Computed values

[HSE06] 3R-MoS2 [R3m], Ca on Mo's site (remark: a charge may not be stable): transition level above valence band (-2/-3) = 1.28 eV, transition level below conduction band (-2/-3) = 0.01 eV
[r2SCAN] Si•(Si₂Ge) dangling bond near the HfO2/SiO2/Si0.5Ge0.5(001) interface with the Si0.5Ge0.5 held to the Si in-plane lattice, 0.5 Å into the Si0.5Ge0.5 from interface 1, the upper (001) face of Si0.5Ge0.5 against SiO2, total charge 0, reaction: Si-H → bare Si + H in a nearby bond (remark: one path at one site in one model; the products have a lower arrangement; only H's modes are counted; the same calculation in HSE06 missed its lab check): zero-point correction to the forward barrier (with hydrogen) = -0.060 eV, zero-point correction to the forward barrier (with deuterium) = -0.042 eV, zero-point correction to the reverse barrier (with hydrogen) = -0.071 eV, zero-point correction to the reverse barrier (with deuterium) = -0.050 eV, zero-point correction to the reaction energy (with hydrogen) = 0.011 eV, zero-point correction to the reaction energy (with deuterium) = 0.008 eV
[PBEsol (partly with r2SCAN force constants) + T-matrix and Boltzmann transport] beta-Ga2O3, K_Ga, 1×10²⁰ defects per cm³ on octahedral gallium sites, each of charge -2, ignoring scattering by free electrons and holes, mean over crystal directions (remark: the same calculation in r2SCAN missed its lab check on dopants that give free carriers; the defect's scattering is probably a little low): lattice thermal conductivity at 200 K = 19.4 W/(m K), lattice thermal conductivity at 400 K = 10.1 W/(m K), lattice thermal conductivity at 600 K = 6.92 W/(m K)
[DD-PBE0 on HSE06 geometries] monoclinic ZrO2 [P21/c], Au on Zr's site, charge 0, spin 1/2, about C1 symmetry, nucleus: O with 3 Zr at 2.08 to 2.18 Å and 1 O at 2.38 Å, 2.38 Å from the atom with the most spin (remark: this charge is never the stable one): isotropic ¹⁷O hyperfine coupling a = -33.0 MHz, axial ¹⁷O hyperfine coupling b (A∥ = a + 2b) = -30.0 MHz, quadrupole coupling eQVzz/h of ¹⁷O = -2.48 MHz, net spin on the atom (in its Voronoi cell) = 0.180 electrons
[RPBE on r2SCAN geometries] Ti [P63/mmc], Ti-site Nb at the energy barrier top for 1/3[-12-10] shear on (10-10) (remark: not checked against measurements): segregation energy (on the site nearest the fault plane, negative if bound) = -0.208 eV
[r2SCAN] O vacancy with added F near the amorphous HfO2/amorphous Al2O3 interface, d_int = 0.1 Å (in a-Al2O3, from interface #1) (remark: one site in one model; the defect moves or rebonds away from this site; a lower structure may be missing; includes a wider rearrangement of the stack; not checked against measurements): binding energy (positive if bound) relative to a free F atom (Fermi level at the VBM of amorphous HfO2) = 2.39 eV, binding energy (positive if bound) relative to a free F atom (Fermi level at mid-gap of amorphous HfO2) = 4.61 eV
[PBEsol] perovskite (CaTiO3)_8 cell with In occupying 1 and Nb occupying 1 of the Ti positions, most stable configuration found, fully relaxed, P1 symmetry, pseudocubic a ≤ b ≤ c (remark: not checked against measurements; the cell is polar, so this may be a frozen ferroelectric's response; includes local shifts around the defects): ionic polarization from formal charges = 10.7 μC/cm²
[HISS] rutile GeO2, N_O, N↑ − N↓ equivalent to 1 μB at q = 0 and 0 μB at q = -1: mass-weighted displacement ΔQ between the charge states (0/-1) = 1.79 amu^½ Å, largest displacement of an atom between the charge states (0/-1) = 0.14 Å
[ωB97M-V//ωB97X-D3(BJ)] gas-phase oxidative addition Cu(hfac) + N2H4 → Cu(hfac)(NH2)2, hfac: hexafluoroacetylacetonate (remark: this method missed its lab check on transition metals' reaction enthalpies): reaction enthalpy at 298 K = -5.7 kJ/mol, Gibbs energy of reaction at 100 °C and 1 bar = 58.2 kJ/mol, Gibbs energy of reaction at 200 °C and 1 bar = 75.3 kJ/mol, Gibbs energy of reaction at 300 °C and 1 bar = 92.1 kJ/mol, Gibbs energy of reaction at 400 °C and 1 bar = 108.6 kJ/mol
[r2SCAN] Pca2₁ Hf0.5Zr0.5O2 with 12.5% Ce on the cation sites, in-plane lattice fixed to the polar phase's (001) plane at +2% biaxial strain, most stable orientation of this phase, one Hf14Zr14Ce4O64 special quasirandom structure (remark: not checked against measurements): energy relative to the polar Pca21 film = -12.8 meV per formula unit
[RPBE on rescaled rev-vdW-DF2 geometries] H-substituted hexagonal MoSi2(10-11) (one Mo site, 2.4 Å below the Si-terminated surface), H at the side of the vacancy, vacancy formation included (remark: the same calculation in rev-vdW-DF2 missed its lab check on pure metals): substitution energy (H taken from gaseous ½ H2, Mo returned to solid Mo) = 3.07 eV, segregation energy (from the like site 4.6 Å deep, negative if this site is favored) = -0.48 eV
[G0W0@ωB97X-D3(BJ)//ωB97X-D3(BJ)] gaseous Ge(OEt)4, name: tetraethoxygermane (remark: not checked against measurements): binding energy of occupied level 18 (counted from the highest, with levels of like energy grouped) = 20.3 eV, binding energy of occupied level 19 (counted from the highest, with levels of like energy grouped) = 21.0 eV, binding energy of occupied level 20 (counted from the highest, with levels of like energy grouped) = 24.0 eV, binding energy of occupied level 21 (counted from the highest, with levels of like energy grouped) = 30.4 eV, binding energy of occupied level 22 (counted from the highest, with levels of like energy grouped) = 31.3 eV
[transition-state theory on HSE06-D3(BJ)//r2SCAN+rVV10] β-Si3N4(0001) with respective NH2 and NH surface densities of 6.0 and 6.0 nm⁻², reaction N-H* + N-AlMe(OiPr)* → (N)2Al(OiPr)* + CH4 (later ligand exchange; following N-H* + AlMe2(OiPr) → N-AlMe(OiPr)* + CH4; the grafted Al is bonded to one N and two NH2 of the surface), cell area 1.50 nm² (remark: r2SCAN+rVV10 missed its lab check on barriers; a higher saddle may lie on the way; other bonds change too): log10 of the rate constant of crossing the barrier in s⁻¹ (100 °C) = 0.5, log10 of the rate constant of crossing the barrier in s⁻¹ (200 °C) = 3.2, log10 of the rate constant of crossing the barrier in s⁻¹ (300 °C) = 5.0, log10 of the rate constant of crossing the barrier in s⁻¹ (400 °C) = 6.2
[ωB97M-V//ωB97X-D3(BJ)] gaseous CoCp(C2Me2), name: (2-butyne)(cyclopentadienyl)cobalt (remark: a ground state's spin is unsure; spin-contaminated): C 2p share of the orbital emptied by vertical ionization = 70 %, Co 3d share of the orbital emptied by vertical ionization = 27 %, root-mean-square radius of the orbital emptied by vertical ionization = 2.0 Å
[r2SCAN+rVV10] Ge(111) with a monolayer of H (one on each outermost Ge atom), etch step (*Ge)Ge(OH)3 + H2O(g) + NH3(g) → *GeH + Ge(OH)4(g) + NH3(g) (H2O breaking the last Ge-Ge back bond, with NH3 as the proton's relay; once the site has reacted with 2 H2O), cell area 1.25 nm²: zero-point correction to the activation barrier (from the adsorbed state) = 0.05 eV, zero-point correction to the transition-state energy (relative to the separated reactants) = 0.23 eV, zero-point correction to the co-adsorption energy of both molecules before reaction = 0.18 eV
[PBE0-D3(BJ)/SMD//B3LYP-D4] aqueous cleavage of the B-O bond of BF2-OSi(OH)3 (a cluster model of borosilicate glass) by two HF, associative route in 1 M pre-associated etchant with 3 extra explicit solvent waters (remark: this method missed its lab check): Gibbs energy of the reactant complex relative to the separated reactants (25 °C) = 16.2 kJ/mol, Gibbs energy of the first transition state relative to the separated reactants (B-F forms and 3 H transfers, 25 °C) = 15.8 kJ/mol, Gibbs energy of the first intermediate relative to the separated reactants (adduct, 25 °C) = -37.2 kJ/mol, Gibbs energy of the second intermediate relative to the separated reactants (adduct, 25 °C) = -21.8 kJ/mol, Gibbs energy of the product complex relative to the separated reactants (25 °C) = -57.0 kJ/mol